{"compound": "Ba3 O9 Ti2 Zr1", "space_group": "No. 8", "method": "r2SCAN", "heat of formation [eV per atom]": -3.5}
{"compound": "ordered SnSe0.5S0.5", "space_group": "No. 31", "method": "rev-vdW-DF2", "heat of formation [eV per atom]": -0.5}
{"compound": "Sr2Cu2I", "space_group": "P-6m2", "method": "r2SCAN", "heat of formation [eV per atom]": -0.7}
{"compound": "AcCrS3", "space_group": "R-3c", "method": "r2SCAN+rVV10", "heat of formation [eV per atom]": -1.8}
{"compound": "Ac1 In1 La2", "space_group": "No. 123", "method": "r2SCAN+rVV10", "heat of formation [eV per atom]": -0.3}
{"compound": "Hf1 Sb1 Y1", "space_group": "No. 129", "method": "r2SCAN+rVV10", "heat of formation [eV per atom]": -0.9}
{"compound": "Bi1 I2 S2 Y1", "space_group": "No. 25", "method": "r2SCAN+D4", "heat of formation [eV per atom]": -1.3}
{"compound": "B4 Hf3 Hg2", "space_group": "No. 164", "method": "LDA", "heat of formation [eV per atom]": -0.8}
{"compound": "Al1 Be7 F30 K8 Li5", "space_group": "No. 25", "method": "r2SCAN+rVV10", "heat of formation [eV per atom]": -3.4}
{"compound": "H1 K1 Se1", "space_group": "No. 160", "method": "r2SCAN+rVV10", "heat of formation [eV per atom]": -0.8, "experiment": "H1 K1 Se1 (R-3m): formation enthalpy -150 kJ/mol"}
{"compound": "As6 Re3 Sn1", "space_group": "No. 64", "method": "r2SCANh", "heat of formation [eV per atom]": -0.1}
{"compound": "Ga2 Ra1 S4", "space_group": "No. 66", "method": "r2SCAN", "heat of formation [eV per atom]": -1.4}
{"compound": "Be1 C4 Ti2 V2", "space_group": "No. 156", "method": "LDA", "heat of formation [eV per atom]": -0.7}
{"compound": "As1 Ga1 K1", "space_group": "No. 187", "method": "r2SCAN", "heat of formation [eV per atom]": -0.3}
{"compound": "Ge1 In1 Ni5", "space_group": "No. 123", "method": "r2SCAN", "heat of formation [eV per atom]": -0.1}
{"compound": "Os1 Ta2 Tc2 Zr1", "space_group": "No. 65", "method": "r2SCAN", "heat of formation [eV per atom]": -0.6}
{"compound": "Al1 O4 Ta1", "space_group": "No. 13", "method": "PBEsol", "heat of formation [eV per atom]": -3.0}
{"compound": "Ac2 O9 Zr3", "space_group": "No. 165", "method": "r2SCAN", "heat of formation [eV per atom]": -3.7}
{"compound": "Pb3 S1 Zr5", "space_group": "No. 193", "method": "r2SCAN", "heat of formation [eV per atom]": -0.8}
{"compound": "H1 N2 Ti3", "space_group": "No. 12", "method": "r2SCAN", "heat of formation [eV per atom]": -1.5}
{"compound": "B4 Sc3", "space_group": "No. 166", "method": "LDA", "heat of formation [eV per atom]": -0.8}
{"compound": "Al1 F4 Rb1", "space_group": "No. 127", "method": "r2SCAN", "heat of formation [eV per atom]": -3.7}
{"compound": "B1 Mg2 N3 Zn1", "space_group": "No. 194", "method": "r2SCAN+rVV10", "heat of formation [eV per atom]": -0.9}
{"compound": "Bi6 Mo1 O12", "space_group": "No. 148", "method": "r2SCAN", "heat of formation [eV per atom]": -1.5}